Computed values

DFT-PBE predicts that Sb substituting for Nb (site 4 of 4) in Nb4Se7Te in P3m1 (1 in 12) (remark: doubtful: it includes the strain energy of another functional's geometry) has a substitution energy of 3.31 eV.

SevenNet-l3i5+D3(BJ) (machine-learned potential) gives Bi_Sn in ordered Sn₀.₅Ge₀.₅O₂ in No. 113 (1/4 substitution) a substitution energy of 2.81 eV.